Simulation summary

According to rev-vdW-DF2//r²SCAN+rVV10, the reaction [C2H3O2]* + Hf(MeCp)2Me2 → Me* + [C2H3O2]Hf(MeCp)2Me (Hf(MeCp)2Me2 = dimethylbis(methylcyclopentadienyl)hafnium) at a full inhibitor layer of acetic acid (bound by AcOH + OH* → C2H3O2* + H2O; 3.4 per nm²), less one molecule per cell, on amorphous SiO2 with 4.1×10¹⁴ OH/cm² (1.45 nm² surface unit cell) (remark: not checked against measurements; from a constrained structure, not a true saddle; one patch of a glass that a learned potential made; the slab has a lower form) has an E_TS relative to the separated reactants of 0.57 eV and a barrier height measured from the adsorbed state of 1.28 eV.